*BH₃ → *BH₂ + *H on Mo(321) predosed with fluorine to 10.8 atoms nm⁻², 1.11 nm² of surface per periodic cell by rev-vdW-DF2 → B-H distance in the transition state (breaking bond) 1.63 Å, magnitude of the transition state's imaginary frequency (rigid slab) 379 cm-1, net Bader charge on the adsorbate in the transition state -0.76 e, zero-point correction to the forward barrier -0.08 eV